Computed values

1. CdZnS2 (Cm): r2SCAN bulk modulus divided by modulus of rigidity 2.80, longitudinal speed of sound 4.74 km s⁻¹, transverse acoustic velocity 2.33 km s⁻¹, mean sound velocity v_m 2.62 km s⁻¹, Debye temp. 277 K, lower limit of lattice thermal conductivity 0.66 W m⁻¹ K⁻¹
2. C6H4N2O2S (P21/c): r²SCAN+rVV10 number of electrons in occupied 2p states per N atom 3.3, occupied N 2p band center relative to the valence band maximum -5.97 eV, number of electrons in occupied 3p states per S atom 4.3, occupied S 3p band center relative to the valence band maximum -1.91 eV